Calculations on Mo2TeSe3 [P3m1] with r2SCAN+rVV10 yield an electrons per atom (filled shells, Se 4p) of 4.2 and a band centre from the valence band top (filled shells, Se 4p) of -3.59 eV.